First-principles data

crystal	symmetry	theory	result
monoclinic Y2HfTa2Ge4	P2_1, monoclinic	r²SCAN	modulus of elasticity in shear 83 GPa; E 207 GPa
orthorhombic Al2GeSiAs2O12	Cmm2, orthorhombic	r²SCAN	modulus of elasticity in shear 169 GPa; E 415 GPa
La3Ge5	P-62c	r²SCAN	modulus of elasticity in shear 49 GPa; E 120 GPa
tetragonal Hf6Ru2Pd5Al16	I4/mmm, tetragonal	r²SCAN	modulus of elasticity in shear 81 GPa; E 206 GPa
tetragonal Sr3AlHO4	I4/mcm, tetragonal	r2SCAN+rVV10	modulus of elasticity in shear 63 GPa; E 155 GPa
monoclinic Ba5Sr3Ca8Si8	Pm, monoclinic	r2SCAN+rVV10	modulus of elasticity in shear 22 GPa
RaB2O4	C2/m	r2SCAN+rVV10	modulus of elasticity in shear 36 GPa; E 95 GPa
trigonal SrBAsO5	P3_1, trigonal	r²SCAN	modulus of elasticity in shear 51 GPa; E 130 GPa
cubic AgCu3Ti4O12	Im-3, cubic	r²SCAN	modulus of elasticity in shear 104 GPa; E 271 GPa
monoclinic GeSi8	P2_1, monoclinic	r2SCAN+rVV10	modulus of elasticity in shear 60 GPa; E 148 GPa
orthorhombic CdInBr3	Cmcm, orthorhombic	r2SCAN+rVV10	modulus of elasticity in shear 11 GPa; E 29 GPa
hexagonal K2B3C13	P6/mmm, hexagonal	r²SCAN	modulus of elasticity in shear 64 GPa; E 159 GPa
trigonal MnNi2Pt3	P-3m1, trigonal	r²SCAN	modulus of elasticity in shear 92 GPa; E 240 GPa
monoclinic Zr6In2C3Bi4	C2/m, monoclinic	r²SCAN	modulus of elasticity in shear 33 GPa; E 86 GPa
hexagonal NiTiTe3	P6_3mc, hexagonal	r2SCAN+rVV10	modulus of elasticity in shear 18 GPa; E 48 GPa
L10 TiIr	-	GGA-PBEsol	modulus of elasticity in shear 88 GPa; E 236 GPa